Q: What does RPBE give for diffusion of interstitial Ni along the Σ3(111)[1-10] symmetric tilt grain boundary of NiAl with the CsCl structure (remark: not checked against measurements)?
A: The Em along [1-10] is 1.75 eV, the Em along [11-2] is 1.75 eV, the migration barrier along the easiest direction, referenced to bulk is 1.57 eV and the migration barrier in the easiest direction minus the bulk's, plus the segregation energy is -1.73 eV.

Q: What does RPBE give for diffusion of the Rh vacancy in bulk CsCl-type RhAl (remark: not checked against measurements)?
A: The barrier to migration is 3.20 eV.

Q: What does RPBE give for diffusion of the Al vacancy along the coincidence interface of Al3Sc(111) with N-terminated TiN(111) (matched at 1:4 surface cells, rotated by 0°, TiN strained by -3.4% and -3.4%) (remark: the same calculation in r2SCAN missed its lab check; an idealized interface)?
A: The Em along [10-1] is 1.16 eV, the Em along [-12-1] is 1.16 eV, the migration barrier along the easiest direction, referenced to bulk is 0.25 eV and the migration barrier in the easiest direction minus the bulk's, plus the segregation energy is -0.21 eV.

Q: What does RPBE give for diffusion of the Si vacancy along the coincidence interface of tetragonal WSi2(110) with Ta-terminated WC-type TaN(0001) (4:9 lattice match, 0.2° rotation, strains of 3.1% and 2.3% in TaN) (remark: the same calculation in r2SCAN missed its lab check; an idealized interface)?
A: The Em along [-111] is 0.92 eV, the in-plane hopping barrier perpendicular to [-111] is 1.18 eV, the migration barrier along the easiest direction, referenced to bulk is 0.30 eV and the migration barrier in the easiest direction minus the bulk's, plus the segregation energy is -0.87 eV.

Task: estimate the DFT-PBEsol result for Cᵢ migration in MgO (path: the lowest for long-range travel, charge 0) (remark: not checked against measurements).
Answer: activation barrier for hopping 2.71 eV and activation volume for migration (positive when the barrier increases with pressure) 0.9 Å^3

Q: What does hybrid DFT (HSE06) give for Zn-vacancy-assisted migration of Zn-site Ca in ZnO (path: the lowest for long-range travel within one plane, charge -2) (remark: not checked against measurements)?
A: The activation barrier for hopping is 1.23 eV.

Q: What does RPBE give for diffusion of the Co vacancy along the coincidence interface of B20 CoSi(001) with Ta-terminated WC-type TaN(0001) (8:21 lattice match, 0° rotation, strains of -0.5% and -1.5% in TaN) (remark: the same calculation in r2SCAN missed its lab check; an idealized interface; not relaxed in its magnetic state; the interface was relaxed in a higher electronic state)?
A: The Em along [100] is 2.61 eV and the Em along [010] is 2.67 eV.

Q: What does PBEsol on r²SCAN geometries give for Mo migration by the vacancy mechanism in TaN in P-6m2 (on Ta's site, paired with a vacancy of Ta) (remark: not checked against measurements; activation energies built on it missed their lab check)?
A: The in-plane migration barrier, (001) plane is 3.72 eV, the upper limit on the migration energy for diffusion in all three dimensions is 3.86 eV and the highest saddle-point energy for solute jumps, relative to the most stable solute–vacancy pair is 3.72 eV.

Q: What does optB86b-vdW on r²SCAN geometries give for vacancy-mediated migration of Pt in TaSi₂ in P6₂22, #180 (substituting for Ta, as a complex with a vacant Ta site) (remark: not checked against measurements; an upper bound; activation energies built on it missed their lab check)?
A: The Em along [001] is 5.47 eV, the upper limit on the migration energy for diffusion in all three dimensions is 5.78 eV and the highest saddle-point energy for solute jumps, relative to the most stable solute–vacancy pair is 1.77 eV.

Task: estimate the DFT-PBEsol result for Naᵢ migration in cubic diamond (C) (path: the lowest for long-range travel, charge +1).
Answer: activation barrier for hopping 1.94 eV

Q: What does DFT-PBEsol give for the Al vacancy on Al-terminated θ-CuAl2(211) (most stable bulk-truncated termination) (remark: the same calculation in r2SCAN missed its lab check on pure metals' adatoms; this ideal face wouldn't be stable in equilibrium)?
A: The migration barrier parallel to [-111] is 0.46 eV, the activation energy Q for [-111] diffusion, formation plus migration, at exact stoichiometry and 300 °C is 0.88 eV, the energy barrier to migration at right angles to [-111] is 0.66 eV and the E_f + Em, diffusion ⊥ [-111], stoichiometric, 300 °C is 1.08 eV.

Q: What does RPBE give for Si surface vacancy on C49 ZrSi₂(130) (Si-terminated) (most stable bulk-truncated termination) (remark: the same calculation in r2SCAN missed its lab check on pure metals' adatoms; this ideal face wouldn't be stable in equilibrium)?
A: The migration barrier parallel to [001] is 0.19 eV.

Q: What does DFT-PBEsol give for the W surface vacancy on bcc W(111) (extended 135-site supercell, bulk-truncated surface) (remark: the same calculation in r2SCAN missed its lab check on pure metals' adatoms; this ideal face wouldn't be stable in equilibrium)?
A: The saddle-point energy for migration relative to the initial site is 2.02 eV.

Q: What does hybrid DFT (HSE06) give for Taᵢ migration in zinc-blende SiGe (an ordered alloy, path: the lowest for long-range travel, charge +1) (remark: not checked against measurements)?
A: The activation barrier for hopping is 2.01 eV, the activation volume for migration (positive when the barrier increases with pressure) is 14.6 Å^3, the strain derivative of the migration barrier for biaxial strain in the (001) plane (tensile positive), minimum over orientations is -104 meV/%, the biaxial strain sensitivity of the activation energy for migration, (001) plane, tension positive, signed maximum over orientations is -98 meV/%, the minimum strain derivative of the migration barrier over orientations, uniaxial stress along [110] (tensile strain positive) is -87 meV/% and the max. dE_m/dε over orientations (uniaxial stress ∥ [110], tensile ε > 0) is -13 meV/%.

Task: estimate the DFT (r2SCAN) result for Cuᵢ migration in rhombohedral LaAlO₃ in R-3c, #167 (path: the lowest for long-range travel, charge +1) (remark: an unconfirmed saddle; not checked against measurements).
Answer: activation barrier for hopping 1.15 eV

Q: What does DFT (r2SCAN) give for an adsorbed Cu atom on the Al termination of C2/m CuAl(110) (ideally cleaved surface, lowest-energy termination, cell angle β = 125°) (remark: this method missed its lab check on pure metals' adatoms; its lowest form is Cu on Al's site plus Al adatom; a lower path may exist; this ideal face wouldn't be stable in equilibrium)?
A: The energy barrier to migration at right angles to [1-10] is 0.78 eV, the E_f + Em, diffusion ⊥ [1-10], stoichiometric, 300 °C is 1.02 eV and the migration energy perpendicular to [1-10] referenced to the lowest metastable state on the path is 0.63 eV.

Q: What does hybrid DFT (HSE06) give for Coᵢ migration in Si (path: the lowest for long-range travel, charge 0)?
A: The activation barrier for hopping is 0.17 eV.

Q: What does optB86b-vdW on r²SCAN geometries give for vacancy-mediated migration of Al in Nb in Im-3m, #229 (substituting for Nb, as a complex with a vacant Nb site) (remark: not checked against measurements)?
A: The 3D migration barrier is 0.72 eV, the highest saddle-point energy for solute jumps, relative to the most stable solute–vacancy pair is 0.72 eV and the binding energy of the solute–vacancy pair (positive values mean binding) is 0.27 eV.

Q: What does DFT (r2SCAN) give for Liᵢ migration in ferroelectric orthorhombic HfO₂ (path: the lowest for long-range travel along one line, charge +1) (remark: not checked against measurements)?
A: The activation barrier for hopping is 1.16 eV, the activation volume for migration (positive when the barrier increases with pressure) is 0.1 Å^3, the slope of migration energy vs. tensile biaxial strain in the (001) plane is 0 meV/% and the strain derivative of the migration barrier for uniaxial stress along [100] (tensile strain positive) is -6 meV/%.

Task: estimate the DFT-PBEsol result for O migration by the vacancy mechanism in rock-salt TiC in Fm-3m (path: the lowest for long-range travel, on C's site, paired with a vacancy of C) (remark: not checked against measurements).
Answer: activation barrier for hopping 3.23 eV

Task: estimate the DFT-PBEsol result for Al-Li divacancy in Al₃Li in Pm-3m, #221 (remark: the same calculation in r2SCAN missed its lab check on diffusion in compounds; its lowest form is 2 × Li vacancy plus Li on Al's site).
Answer: activation barrier for hopping 0.49 eV, activation energy for diffusion (formation + migration), stoichiometric crystal at 300 °C 2.09 eV and migration energy referenced to the lowest-energy metastable state on the migration path 0.42 eV

Q: What does RPBE give for the Hf adatom on the Al/Hf-terminated (001) surface of CrB-type HfAl (ideal bulk-truncated surface) (remark: the same calculation in r2SCAN missed its lab check on pure metals' adatoms; its lowest form is Hf on Al's site plus Al adatom; uses lower magnetic states in which it wasn't relaxed; this ideal face wouldn't be stable in equilibrium)?
A: The migration barrier parallel to [100] is 1.45 eV and the energy difference ΔE (saddle point minus unreconstructed defect) for the [100] migration path is 0.30 eV.

Task: estimate the PBEsol on r²SCAN geometries result for Ni migration by the interstitial mechanism in TiAlN2 in I41/amd (an ordered alloy) (remark: not checked against measurements).
Answer: Em along [100] 1.25 eV, 3D migration barrier 1.26 eV and transition-state solution energy of Ni, highest saddle, vs. elemental bulk Ni 7.24 eV

Q: What does RPBE give for a vacancy on the Os sublattice at the Si-terminated (111) surface of CsCl-type OsSi (most stable bulk-truncated termination) (remark: the same calculation in r2SCAN missed its lab check on pure metals' adatoms; a lower path may exist; this ideal face wouldn't be stable in equilibrium)?
A: The saddle-point energy for migration relative to the initial site is 2.92 eV and the diffusion activation energy Q = E_f + Em, stoichiometric crystal at 300 °C is 3.36 eV.

Q: What does RPBE give for Si on W's site paired with one W vacancy in W₅Si₃ in I4/mcm, #140 (remark: the same calculation in r2SCAN missed its lab check on diffusion in compounds; a lower path may exist)?
A: The Em in the basal plane is 3.65 eV, the Q⊥c (formation plus migration), stoichiometric crystal at 300 °C is 6.04 eV, the migration energy in the basal plane, referenced to the lowest-energy metastable state on the migration path is 3.50 eV, the c-axis migration barrier is 2.89 eV, the activation enthalpy for diffusion parallel to c, ΔHf + ΔHm, at stoichiometry and 300 °C is 5.27 eV and the diffusion barrier along [001] with the lowest metastable state along the pathway as the energy zero is 2.74 eV.

Q: What does RPBE on r²SCAN geometries give for W migration by the interstitial mechanism in Ta2AlC in P63/mmc (remark: not checked against measurements)?
A: The in-plane migration barrier, (001) plane is 0.99 eV, the upper limit on the migration energy for diffusion in all three dimensions is 8.50 eV and the transition-state solution energy of W, highest saddle, vs. elemental bulk W is 4.10 eV.

Task: estimate the DFT (r2SCAN) result for a missing Al atom in the fcc Al(111) surface (extended 150-site supercell, bulk-truncated surface) (remark: this method missed its lab check on pure metals' adatoms).
Answer: saddle-point energy for migration relative to the initial site 0.59 eV

Q: What does DFT (r2SCAN) give for the Al adatom on Al/Cu-terminated D513 Cu2Al3(11-20) (ideal cut) (remark: this method missed its lab check on pure metals' adatoms; this ideal face wouldn't be stable in equilibrium)?
A: The migration barrier parallel to [001] is 0.62 eV and the energy barrier to migration at right angles to [001] is 1.31 eV.

Task: estimate the DFT-PBEsol result for Snᵢ migration in A-type La₂O₃ (path: the lowest for long-range travel within one plane, charge 0) (remark: not checked against measurements).
Answer: activation barrier for hopping 0.65 eV, activation volume for migration (positive when the barrier increases with pressure) 3.6 Å^3, slope of migration energy vs. tensile biaxial strain in the (001) plane 94 meV/%, minimum strain derivative of the migration barrier over orientations, uniaxial stress along [100] (tensile strain positive) -105 meV/% and max. dE_m/dε over orientations (uniaxial stress ∥ [100], tensile ε > 0) 146 meV/%

Task: estimate the DFT (r2SCAN) result for diffusion of the Si self-interstitial along the coincidence interface of Si-terminated CoSi2(111) with bcc Ta(110) (5:8 surface unit cells, twist angle 24.7°, in-plane strain in Ta of 0.5% and -1.5%) (remark: this method missed its lab check; an idealized interface; metastable, as the host can rebuild around the defect; the defect's lowest form includes an antisite, and might come apart).
Answer: Em along [-101] 0.44 eV, Em along [1-21] 0.44 eV, migration barrier along the easiest direction, referenced to bulk -2.59 eV and migration barrier in the easiest direction minus the bulk's, plus the segregation energy -2.81 eV

Task: estimate the PBEsol on r²SCAN geometries result for vacancy-mediated migration of Ru in Cu in Fm-3m, #225 (substituting for Cu, as a complex with a vacant Cu site) (remark: not checked against measurements).
Answer: 3D migration barrier 1.29 eV, highest saddle-point energy for solute jumps, relative to the most stable solute–vacancy pair 1.29 eV and binding energy of the solute–vacancy pair (positive values mean binding) 0.00 eV

Q: What does DFT (r2SCAN) give for B-vacancy-assisted migration of B-site Si in zinc-blende BN (path: the lowest for long-range travel, charge -2) (remark: not checked against measurements)?
A: The activation barrier for hopping is 3.82 eV, the activation volume for migration (positive when the barrier increases with pressure) is 0.9 Å^3, the strain derivative of the migration barrier for biaxial strain in the (001) plane (tensile positive), minimum over orientations is -129 meV/%, the biaxial strain sensitivity of the activation energy for migration, (001) plane, tension positive, signed maximum over orientations is 137 meV/%, the minimum strain derivative of the migration barrier over orientations, uniaxial stress along [110] (tensile strain positive) is -70 meV/% and the max. dE_m/dε over orientations (uniaxial stress ∥ [110], tensile ε > 0) is 69 meV/%.